Crystal & Space group & System & Functional & Remark & Formation energy [eV] \\
\hline
tetragonal ordered Hf1.5Ti0.5CN & P4/mmm, no. 123 & neutral Ti-on-Hf antisite (next to 2 C and 4 N), 32-atom host supercell, chemical potentials taken from the elemental phases & r2SCAN+SOC & - & 0.36 \\
trigonal Ge6SSe4Te & P3m1, no. 156 & neutral Te vacancy defect, 48-atom host supercell, chemical potentials taken from the elemental phases & rev-vdW-DF2 & doubtful: it includes the strain energy of another functional's geometry & 2.44 \\
monoclinic Al3GaIn3N7 & Cm, no. 8 & neutral Ga-on-Al antisite (site 3 of 3), 42-atom host supercell, chemical potentials taken from the elemental phases & HSE06 & - & 1.82 \\
triclinic Ag4Au3Pt & P-1, no. 2 & neutral Pt vacancy defect, 32-atom host supercell, chemical potentials taken from the elemental phases & PBEsol & - & 1.23 \\
cubic La7Mg & Fm-3m, no. 225 & neutral La vacancy defect (next to 12 La), in the magnesium-rich limit, using a cell of 32 atoms & HSE06 & doubtful: it includes the strain energy of another functional's geometry & 1.61 \\
tetragonal GaZn3Pd4Ba2 & P-4m2, no. 115 & neutral Zn vacancy defect (4-fold site), 30-atom host supercell, chemical potentials taken from the elemental phases & HSE06 & doubtful: it includes the strain energy of another functional's geometry & 0.97 \\
trigonal IrSc3Y3Te2 & P31m, no. 157 & neutral N interstitial defect, 27-atom host supercell, chemical potentials taken from the elemental phases & BLYP & doubtful: it includes the strain energy of another functional's geometry & -2.82 \\
rhombohedral InSc4Y2N7 & R-3m, no. 166 & neutral Y vacancy defect, 42-atom host supercell, chemical potentials taken from the elemental phases & r2SCAN & - & 8.74 \\
tetragonal Pd6Y2B & P4/mmm, no. 123 & neutral Pd vacancy defect (13-fold site), 36-atom host supercell, chemical potentials taken from the elemental phases & LDA & doubtful: it includes the strain energy of another functional's geometry & 2.32 \\
tetragonal GaZn3Pt4Ca2 & P-4m2, no. 115 & neutral Ca vacancy defect, 30-atom host supercell, chemical potentials taken from the elemental phases & PBEsol & - & 3.75 \\
Fe13Ga9 & C2/m & neutral Fe vacancy (site 4 of 6), 44-atom cell, Fe-rich & PBEsol & - & 1.12 \\
triclinic ordered In0.875Ga0.125Se0.75S0.25 & P1, no. 1 & neutral Se vacancy defect (site 3 of 6), 32-atom host supercell, chemical potentials taken from the elemental phases & rVV10 & - & 2.01 \\
trigonal Ga4In2P3Sb3 & P3m1, no. 156 & neutral Sb-on-In antisite (next to 3 P and 1 Sb), 48-atom host supercell, chemical potentials taken from the elemental phases & r2SCAN+D3(BJ)+SOC & - & 2.32 \\
monoclinic CrScNa2Se4 & P2/m, no. 10 & neutral Na vacancy defect (site 2 of 2), 32-atom host supercell, chemical potentials taken from the elemental phases & SOGGA11 & doubtful: it includes the strain energy of another functional's geometry & 2.17 \\
Ti3SiGe2 & P63/mmc & neutral Si vacancy, 36-atom cell, from the pure elements & PET-OMAD-S (machine-learned potential) & - & 2.43 \\
trigonal Si3CGe2 & P3m1, no. 156 & neutral Ge vacancy defect (site 1 of 2), 24-atom host supercell, chemical potentials taken from the elemental phases & LDA & doubtful: it includes the strain energy of another functional's geometry & 2.26 \\
monoclinic VNbC & C2/m, no. 12 & neutral Nb-on-vanadium antisite, 36-atom host supercell, chemical potentials taken from the elemental phases & optPBE-vdW & doubtful: it includes the strain energy of another functional's geometry & -0.10 \\
monoclinic HgSn5Se6 & C2/m, no. 12 & neutral Sn vacancy defect (site 3 of 3), 36-atom host supercell, chemical potentials taken from the elemental phases & HSE06 & doubtful: it includes the strain energy of another functional's geometry & 0.35 \\
Nb2W3Mo2 & R-3m & neutral W-on-Nb antisite, 28-atom cell, from the pure elements & r2SCAN+SOC & - & 0.25 \\
Hf3ZrN2 & C2/m & neutral Zr vacancy, 36-atom cell, from the pure elements & HSE06 & doubtful: it includes the strain energy of another functional's geometry & 4.04 \\
orthorhombic NiNb2Si2 & Immm, no. 71 & neutral Nb vacancy defect, 35-atom host supercell, chemical potentials taken from the elemental phases & PBEsol & - & 3.80 \\
Ca2Pd3Sb4 & I4/mmm & neutral Sb vacancy (next to 2 Pd), 36-atom cell, from the pure elements & rev-vdW-DF2 & doubtful: it includes the strain energy of another functional's geometry & 0.88 \\
rhombohedral Al4Co2Mn & R-3m, no. 166 & neutral Al vacancy defect (10-fold site), 42-atom host supercell, chemical potentials taken from the elemental phases & PBEsol & - & 2.97 \\
monoclinic ordered Cd0.8Zn0.2S0.2Te0.8 & Cm, no. 8 & neutral Zn-on-Cd antisite (site 2 of 4), 30-atom host supercell, chemical potentials taken from the elemental phases & vdW-DF-cx & doubtful: it includes the strain energy of another functional's geometry & 0.00 \\